Computed values

## Hf2ZrCu4Si4 (space group Immm)
DFT (r2SCAN) results
colour CIELAB (L*): 76
colour CIELAB (a*): -1
colour CIELAB (b*): -3
colour CIELAB (C*): 3

## ScZrAg2 (space group P4mm)
DFT (r2SCAN) results
colour CIELAB (L*): 81
colour CIELAB (a*): -4
colour CIELAB (b*): 0.00
colour CIELAB (C*): 4